First-principles data

triclinic Cl28 Tl4 U1 Y7 (P1, no. 1) by r²SCAN+rVV10 -> formation enthalpy -2.39 eV/atom
Sc4ZrC3SbHF (P63mc) by DFT (r2SCAN) -> formation enthalpy -1.26 eV/atom
trigonal F18 Nb3 Ni1 (P321, no. 150) by r²SCAN+rVV10 -> formation enthalpy -3.08 eV/atom
triclinic Cl6 Ta1 Te2 (P-1, no. 2) by r²SCAN+rVV10 -> formation enthalpy -1.22 eV/atom